First-principles data

Task: estimate the RPBE on r²SCAN+rVV10 geometries result for a zero-bias MIM junction of FE ZrO2(001) (Pca2_1) with W(110) on both sides (8 cation planes thick, bcc W strained to fit the film, abrupt single-domain model, polarization counted from cubic fluorite, with 1 O removed for each outermost cation at its top interface, polarized toward the top interface) (remark: not checked against measurements; includes any change in the interface's reconstruction).
Answer: energy change from the stoichiometric interface (relative to O2 at 0 K, uncorrected) 3.99 eV per O removed